Q: What does DD-PBE0 on HSE06 geometries give for C on N's site next to Mg on Al's site in wurtzite AlN in P63mc (charge +1, spin 1/2, about C1 symmetry, nucleus: Al with 3 N at 1.85 to 1.90 Å and 1 C at 2.25 Å, 2.25 Å from the atom with the most spin) (remark: this charge is never the stable one; the isotropic part lacks core polarization)?
A: The isotropic ²⁷Al hyperfine coupling a is 27.1 MHz and the axial ²⁷Al hyperfine coupling b (A∥ = a + 2b) is 6.78 MHz.